* Rh2Cr2C (R-3m): DFT-r2SCAN formation energy -0.04 eV/atom
* RuLaGe3(100) surface (I4mm), 4.4 Å thick: DFT-PBEsol DOS near EF (about ±0.2 eV) 0.558 states/eV per atom
* NiBiF6 (R-3), point defect Cd_Ni, substituted fraction x = 1/4: DFT-r2SCAN DOS near EF (about ±0.4 eV) 0.131 states/eV per atom
* Ga4BP5(11-20) surface (R3m), 5.6 Å thick: DFT-r2SCAN computed energy band gap 0.39 eV
* GaOs3Co (Cm): MACE-MPA-0 (machine-learned potential) formation energy 0.15 eV/atom
* Pd2HfSi2(100) surface (I4/mmm), 7.8 Å thick: sX-LDA DOS near EF (about ±0.2 eV) 0.447 states/eV per atom
* Pt7Rh2 (P-31m), point defect Co_Pt (next to 6 Pt and 6 Rh), substituted fraction x = 1/21: PBEsol+DMFT highest long-lived on-site d-electron moment in the paramagnetic (PM) phase 1.816 μ_B, largest unscreened (instantaneous) d-shell local moment 2.053 μ_B
* KNiIrCl6 (P312), neutral Cl vacancy, 27-atom cell: DFT-PBEsol mean radial displacement of the defect's first coordination shell (positive outward) 0.042 Å, largest host-atom relaxation distance 0.233 Å